Calculated properties

## ZrCuSn (space group P-6m2)
HSE results
remark: doubtful: it includes the strain energy of another functional's geometry
heat of formation: -0.42 eV per atom